Crystal & Space group & Method & Remark & Result \\
\hline
MgCd$_{7}$C$_{4}$ & P$\bar{4}$3m, #215 & HSE & - & enthalpy of formation 1.0 eV/atom \\
La$_{2}$ScAlO$_{6}$ & R$\bar{3}$, #148 & GGA-PBEsol & - & average volume per atom 12 Å3/atom \\
SrCuSi & P6$_{3}$/mmc, #194 & r²SCAN & - & average volume per atom 23 Å3/atom \\
In$_{3}$Ga$_{2}$AlP$_{6}$ & P$\bar{4}$m2, #115 & GGA-PBEsol & doubtful & mean clamped-ion dielectric constant 10.57; average κ$_{L}$ at 300 K 35.61 W/m-K; in-plane (⊥ c) lattice thermal conductivity at 300 K 40.51 W/m-K; c-axis lattice thermal conductivity at 300 K 25.82 W/m-K; average κ$_{L}$ at 300 K (isotopically pure) 36.19 W/m-K; polarization-averaged long-wavelength refractive index 3.252 \\